Within DFT (PBE), ordered Hf0.5Zr0.5O2 in P21/m, No. 11 is found to have a minimum first-shell distance around O of 2.063 Å and a longest O–X distance (X = first-shell neighbor) of 2.081 Å.
Within r2SCAN meta-GGA, Ag2BiO3 in Pc, No. 7 is found to have a minimum first-shell distance around O of 2.092 Å and a longest O–X distance (X = first-shell neighbor) of 2.340 Å.
Within rev-vdW-DF2, ordered Sn0.625Ge0.375O in Cm, No. 8 (remark: doubtful: the cell's symmetry or starting geometry may have kept it from a lower structure) is found to have a minimum first-shell distance around O of 1.944 Å and a longest O–X distance (X = first-shell neighbor) of 2.433 Å.
ZrTi3O8 in Cm was studied in DFT (PBEsol), where its minimum first-shell distance around O equals 1.892 Å and its longest O–X distance (X = first-shell neighbor) equals 2.167 Å.
Within DFT (PBEsol), ScBiO3 in Cc is found to have a minimum first-shell distance around O of 2.069 Å and a longest O–X distance (X = first-shell neighbor) of 2.452 Å.
Al3As2PO12 in C2, No. 5 was studied in DFT (PBE), where its minimum first-shell distance around O equals 1.538 Å and its longest O–X distance (X = first-shell neighbor) equals 1.769 Å.
Mg4SnZnO6 in P2/m, No. 10 was studied in DFT (PBEsol), where its minimum first-shell distance around O equals 2.043 Å and its longest O–X distance (X = first-shell neighbor) equals 2.409 Å.
YScTaNbO8 in P2, No. 3 was studied in r2SCAN meta-GGA, where its minimum first-shell distance around O equals 1.870 Å and its longest O–X distance (X = first-shell neighbor) equals 2.478 Å.
Within r2SCAN meta-GGA, Ca4SnPbO8 in P2/m, No. 10 is found to have a minimum first-shell distance around O of 2.028 Å and a longest O–X distance (X = first-shell neighbor) of 2.536 Å.
HAlO2 in Cmc21, No. 36 (biaxial ε_∥ = +1.6%, (010) plane) was studied in PBE+D3(BJ) (remark: doubtful), where its minimum first-shell distance around O equals 1.013 Å.
Within DFT (PBEsol), KLiMn3O6 in C2, No. 5 (remark: doubtful: the run may have ended in a false, metastable or unconverged electronic or spin state) is found to have a minimum first-shell distance around O of 1.878 Å and a longest O–X distance (X = first-shell neighbor) of 2.101 Å.
TiCu3O4 in P2/m, No. 10 was studied in r2SCAN meta-GGA, where its minimum first-shell distance around O equals 1.793 Å and its longest O–X distance (X = first-shell neighbor) equals 2.023 Å.
Within DFT (PBE), Mg3CdZn2O6 in Cm is found to have a minimum first-shell distance around O of 1.962 Å and a longest O–X distance (X = first-shell neighbor) of 2.215 Å.
Within r2SCAN meta-GGA, Mg2Zn3O5 in Cm is found to have a minimum first-shell distance around O of 1.957 Å and a longest O–X distance (X = first-shell neighbor) of 1.986 Å.
Rb2NaAgTi2O6 in C2, No. 5 was studied in r2SCAN meta-GGA, where its minimum first-shell distance around O equals 1.758 Å and its longest O–X distance (X = first-shell neighbor) equals 1.998 Å.
TiV3O8 in C2/m was studied in DFT (PBEsol), where its minimum first-shell distance around O equals 1.892 Å and its longest O–X distance (X = first-shell neighbor) equals 1.965 Å.
Within DFT (PBEsol), H2CdO2 in Cm (+2% uniaxial strain along [100], other dimensions held) (remark: doubtful) is found to have a minimum first-shell distance around O of 0.987 Å.
MgZn5O6 in Cm, No. 8 was studied in DFT (PBE), where its minimum first-shell distance around O equals 1.980 Å and its longest O–X distance (X = first-shell neighbor) equals 2.018 Å.
Within DFT (PBEsol), PbPdCo2O4 in P2/m, No. 10 is found to have a minimum first-shell distance around O of 1.848 Å and a longest O–X distance (X = first-shell neighbor) of 2.176 Å.
Within DFT (PBEsol), GaAlO3 in Cm, No. 8 is found to have a minimum first-shell distance around O of 1.781 Å and a longest O–X distance (X = first-shell neighbor) of 2.082 Å.
Within DFT (PBE), ZrOHCl in Pmm2, No. 25 (biaxial ε_∥ = -1.6%, (001) plane) (remark: doubtful) is found to have a minimum first-shell distance around O of 0.992 Å and a longest O–X distance (X = first-shell neighbor) of 0.992 Å.
Within DFT (PBEsol), ZrMoO5 in Pm, No. 6 is found to have a minimum first-shell distance around O of 1.763 Å and a longest O–X distance (X = first-shell neighbor) of 2.162 Å.
Within DFT (PBE), VTiNbO6 in Cm, No. 8 is found to have a minimum first-shell distance around O of 1.866 Å and a longest O–X distance (X = first-shell neighbor) of 2.186 Å.
hedenbergite (CaFeSi2O6) was studied in DFT (PBEsol), where its minimum first-shell distance around O equals 1.599 Å and its longest O–X distance (X = first-shell neighbor) equals 1.693 Å.